Task: estimate the DD-PBE0 on HSE06 geometries result for C on O's site next to C on O's site in monoclinic ZrO2 (P21/c) (charge +1, spin 1/2, on the O site with 3 Zr at a mean 2.09 Å and the O site with 3 Zr at a mean 2.09 Å, about C1 symmetry, nucleus: Zr with 6 O at 2.06 to 2.22 Å and 1 C at 2.38 Å, 2.38 Å from the atom with the most spin) (remark: hardly checked against measurements for such a metal; the orbital term is left out, and may be large; the isotropic part lacks core polarization).
Answer: anisotropic component (A∥ − A_iso)/2 of the ⁹¹Zr hyperfine tensor -2.65 MHz